rhombohedral Hg<sub>2</sub>PCl [R3m]
functional: DFT-PBEsol
average DOS within approximately ±0.2 eV of the Fermi level: 0.157 states/eV per atom
⟨v<sub>F</sub>⟩: 3.208 10⁵ m/s

cubic Ir<sub>3</sub>Ga [Pm-3m]
functional: DFT-PBEsol
average DOS within approximately ±0.2 eV of the Fermi level: 1.121 states/eV per atom
⟨v<sub>F</sub>⟩: 3.033 10⁵ m/s
polycrystalline shear modulus in the Voigt-Reuss-Hill approximation: 97.46 GPa
Young's modulus E in the Hill approximation: 264.5 GPa
elastic modulus C<sub>11</sub>: 377.5 GPa
elastic modulus C<sub>12</sub>: 274.3 GPa

C54-titanium disilicide, under biaxial strain of +1.5% in the (001) plane, other dimensions fixed
functional: DFT-r2SCAN
average DOS within approximately ±0.2 eV of the Fermi level: 0.345 states/eV per atom

Co2Pt2SiGe [P-6m2], at 4 GPa
functional: DFT-PBE
average DOS within approximately ±0.2 eV of the Fermi level: 0.596 states/eV per atom

rhombohedral Nb<sub>4</sub>C<sub>3</sub> [R3m]
functional: DFT-PBE
average DOS within approximately ±0.2 eV of the Fermi level: 0.452 states/eV per atom

ZrSeTe, freestanding sheet
functional: rSCAN
average DOS within approximately ±0.2 eV of the Fermi level: 0.206 states/eV per atom

tetragonal TiNb<sub>3</sub>Co<sub>4</sub> [P4/mmm]
functional: PW91
average DOS within approximately ±0.2 eV of the Fermi level: 0.905 states/eV per atom
DOS spin polarization near E<sub>F</sub>: 39.45 %
largest local spin magnetic moment μ<sub>spin</sub>: 1.322 μ_B

TiYAl2O6 [P4/mmm], fixed LuYAl2O6 cell
functional: DFT-PBEsol
average DOS within approximately ±0.2 eV of the Fermi level: 0.296 states/eV per atom
DOS spin polarization near E<sub>F</sub>: 99.91 %
largest local spin magnetic moment μ<sub>spin</sub>: 0.982 μ_B

rhombohedral AgCu<sub>5</sub>AlSn [R3m]
functional: RPBE
average DOS within approximately ±0.2 eV of the Fermi level: 0.270 states/eV per atom

Heusler LuCu<sub>2</sub>In [Fm-3m]
functional: DFT-PBE
average DOS within approximately ±0.2 eV of the Fermi level: 0.351 states/eV per atom
⟨v<sub>F</sub>⟩: 7.175 10⁵ m/s
direction-averaged Drude plasma frequency: 5.188 eV
(ρλ)_avg over directions: 13.81 10⁻¹⁶ Ω m²

tetragonal NbTiO<sub>4</sub> [I-4m2]
functional: DFT (LDA)
remark: doubtful: the smearing may have much effect on the result
average DOS within approximately ±0.2 eV of the Fermi level: 0.747 states/eV per atom
DOS spin polarization near E<sub>F</sub>: 16.35 %
largest local spin magnetic moment μ<sub>spin</sub>: 0.108 μ_B

orthorhombic CuBiH<sub>4</sub> [Cmmm], at p = 2 GPa
functional: PBE+D3(BJ)
average DOS within approximately ±0.2 eV of the Fermi level: 0.231 states/eV per atom